According to ωB97X-D3(BJ), the gas-phase ligand exchange Rh(hfac)(CO)2 + Si2H6 → RhH(CO)2 + CF3C(O)CHC(CF3)OSiH2SiH3 (hfac: hexafluoroacetylacetonate) has an internuclear separation of the reacting Rh–O bond in the first reactant of 2.05 Å, a Mayer bond order in reactant 1 of the Rh–O bond involved in the reaction of 0.74, a net charge on the Rh atom in reactant 1 by Hirshfeld partitioning of 0.25 e, a second reactant's reacting Si–H bond length of 1.49 Å, a second-reactant Mayer bond order for the Si–H bond that undergoes reaction of 0.95 and a q_Hirshfeld(Si) at the reaction site in reactant 2 of 0.2 e.